- Cl on O's site in amorphous In-Zn oxide (In:Zn = 1:5): HISS (remark: a learned potential made the glass; not checked against measurements; the sites that gave a value needn't be typical) standard deviation across sites of the reaction energy ΔE for V_O (q = 0) + ½Cl2 → filled vacancy (q = +1) at EF = E_CBM 0.46 eV, standard deviation across sites of the reaction energy ΔE for V_O (q = +2) + ½Cl2 → filled vacancy (q = +1) at EF = E_CBM 0.47 eV
- Cl_O in amorphous In-Ga-Zn-O (In:Ga:Zn = 3:1:1): HISS (remark: a learned potential made the glass; not checked against measurements) standard deviation across sites of the reaction energy ΔE for V_O (q = 0) + ½Cl2 → filled vacancy (q = +1) at EF = E_CBM 0.59 eV